In₂AsP (No. 115), temperature: 300 | r2SCAN+rVV10 | lattice thermal conductivity along c at 300 K by the Boltzmann equation in r2SCAN 36.08 W/(m K)
YThAs₂ (No. 141) | Ziman's formula (on r2SCAN's electron-phonon coupling, with PBEsol's spin-orbit correction) | rise of the phonon-limited resistivity with temperature at 300 K in r2SCAN, with any correction for spin-orbit coupling 0.358 % per K
beta-gallium(II) selenide (No. 194), carriers: holes | a model fitted to full electron-phonon transport (PBEsol, on bands fitted to HSE06's, with spin-orbit coupling) | best power factor with holes, as a mean over directions, by a model fitted to full matrix elements 7.0 μW/(cm K²)
ScTi(BO3)2 (P-1), (101) surface | r²SCAN | surface energy 1.02 J/m²